DSH predicts that MgZnSSe (R3m) has a calculated band gap of 3.46 eV.